hexagonal tantalum disilicide (P6222, no. 180), dissolved Fe, Δμi ≤ 0 and vacancy E_f ≥ 0 as the only bounds on the rich limits, no limits from other compounds by r²SCAN (remark: this method missed its lab check; this route is in doubt) → Q (V_Ta mechanism, equilibrium, Ta-rich, from the most stable site) 10.52 eV, activation energy for Ta-vacancy-mediated diffusion at equilibrium under Si-rich conditions, referenced to the most stable site 7.39 eV
hexagonal tantalum(III) nitride (P-62m, no. 189), dissolved Co, Δμi ≤ 0 and vacancy E_f ≥ 0 as the only bounds on the rich limits, no limits from other compounds by optB86b-vdW on r2SCAN geometries (remark: the same calculation in r2SCAN missed its lab check; may not be converged with the cell's size; this route is in doubt) → Q (V_Ta mechanism, equilibrium, Ta-rich, from the most stable site) 6.43 eV, activation energy for Ta-vacancy-mediated diffusion at equilibrium under N-rich conditions, referenced to the most stable site 3.75 eV